r²SCAN+rVV10 gives Er₂K₃SbTe₆ (#12) a formation enthalpy of -1.29 eV/atom.

r²SCAN gives thallium(I) borohydride (#44) a formation enthalpy of -0.07 eV/atom.

r²SCAN gives NNiTi₃ (#63) a formation enthalpy of -1.06 eV/atom.

r²SCAN+rVV10 predicts that As₃LaS₆ (#11) has a formation enthalpy of -0.70 eV/atom.

r²SCAN+rVV10 predicts that C12H5Cl2N5O7 (P-1) has a formation enthalpy of -0.03 eV/atom.

r²SCAN predicts that Al₃Pd₂Sr₂ (#12) has a formation enthalpy of -0.66 eV/atom.

r²SCAN gives NbSnY (#129) a formation enthalpy of -0.55 eV/atom.

r²SCAN gives Bi₂O₈PuY (#12) a formation enthalpy of -2.22 eV/atom.

r²SCAN+U predicts that Br₆CsInU (#163) has a formation enthalpy of -1.55 eV/atom.

r²SCAN predicts that Ag₂O₅Sr₃ (#71) has a formation enthalpy of -1.93 eV/atom.

r²SCAN gives Tm4Rh7Ge6 (Im-3m) a formation enthalpy of -1.04 eV/atom.

r²SCAN predicts that NdPdScSe₃ (#11) has a formation enthalpy of -1.72 eV/atom.

r²SCAN predicts that BaPt2As2 (C2/m) has a formation enthalpy of -0.82 eV/atom.

r²SCAN gives TlInAs2O7 (P-1) a formation enthalpy of -1.46 eV/atom.

r²SCAN predicts that GaO₃Y (#15) has a formation enthalpy of -2.98 eV/atom.

r²SCAN gives HfPr₂S₅ (#62) a formation enthalpy of -2.19 eV/atom.

r²SCAN predicts that Ba2YO3Br (P4/nmm) has a formation enthalpy of -3.17 eV/atom.

r²SCAN+U+rVV10 gives Al₂Br₂Cl₆Mn (#12) a formation enthalpy of -1.58 eV/atom.

r²SCAN predicts that MgCuAg14 (Amm2) has a formation enthalpy of 0.00 eV/atom.

r²SCAN gives BaSn₃Sr (#63) a formation enthalpy of -0.68 eV/atom.

r²SCAN+rVV10 gives CaIrSr₃ (#15) a formation enthalpy of -0.12 eV/atom.

r²SCAN+U gives VOF2 (Cc) a formation enthalpy of -2.85 eV/atom.

r²SCAN gives F₆Fr₂KPd (#139) a formation enthalpy of -2.47 eV/atom.

r²SCAN predicts that Co₂CuLa₄ (#63) has a formation enthalpy of 0.05 eV/atom.